{"compound": "Hf3Co2Ga4", "space_group": "P-6, hexagonal", "method": "DFT-LDA", "formation enthalpy [eV/atom]": -0.64}
{"compound": "Cs2NaTiF6", "space_group": "Fm-3m, cubic", "method": "DFT-LDA", "remark": "doubtful: it includes the strain energy of another functional's geometry", "formation enthalpy [eV/atom]": -3.41}
{"compound": "TiCoNiZn", "space_group": "F-43m, cubic", "method": "hybrid DFT (HSE06)", "remark": "doubtful: it includes the strain energy of another functional's geometry", "formation enthalpy [eV/atom]": -0.20}
{"compound": "ordered Ta1.25Nb0.75N3", "space_group": "Pm, monoclinic", "method": "DFT (r2SCAN)", "formation enthalpy [eV/atom]": -1.20}
{"compound": "Sr2LaYO8", "space_group": "Cm, monoclinic", "method": "hybrid DFT (HSE06)", "formation enthalpy [eV/atom]": -2.27}
{"compound": "IrNiGe2", "space_group": "Pmc21, orthorhombic", "method": "optB86b-vdW", "remark": "doubtful: it includes the strain energy of another functional's geometry", "formation enthalpy [eV/atom]": -0.32}
{"compound": "Ag3SiTe4", "space_group": "Pmn21", "method": "DFT (PBEsol)", "formation enthalpy [eV/atom]": -0.02}
{"compound": "Mg4ZrTi3O12", "space_group": "P-1", "method": "DFT-LDA", "remark": "doubtful: it includes the strain energy of another functional's geometry", "formation enthalpy [eV/atom]": -3.33}
{"compound": "ordered Sn0.4Ge0.6Te", "space_group": "Cm, monoclinic", "method": "hybrid DFT (HSE06)", "remark": "doubtful: it includes the strain energy of another functional's geometry", "formation enthalpy [eV/atom]": -0.12}
{"compound": "MoWVSe6", "space_group": "Cm, monoclinic", "method": "PET-OMat-S (machine-learned potential)", "remark": "doubtful: it includes the strain energy of another functional's geometry", "formation enthalpy [eV/atom]": -0.64}
{"compound": "Ga2ScAlO6", "space_group": "R3", "method": "MACE-MPA-0 (machine-learned potential)", "formation enthalpy [eV/atom]": -2.67}
{"compound": "Pt2Ag7", "space_group": "P-62m, hexagonal", "method": "PET-OMAD-S (machine-learned potential)", "formation enthalpy [eV/atom]": 0.06}